Calculated properties

compound  symmetry  system  method  remark  mean lattice thermal conductivity at 300 K [W/(m K)]  lattice thermal conductivity along the c axis at 300 K [W/(m K)]  mean lattice thermal conductivity at 300 K with a single isotope of each element [W/(m K)]
Al2 P1 Sb1  R3m  at 4 GPa  DFT-r2SCAN  doubtful: two programs disagree under PBEsol  41.87  33.58  42.85